{"compound": "B4InN5", "space_group": "Imm2, no. 44", "method": "PET-OMat-S (machine-learned potential)", "modulus of rigidity (Hill average) [GPa]": 207.3, "aggregate Young's modulus Y (VRH) [GPa]": 502.3, "ν_VRH": 0.211, "vL (polycrystal) [km s⁻¹]": 10.56, "vt (polycrystal) [km s⁻¹]": 6.388, "Debye temperature from elastic constants [K]": 1076}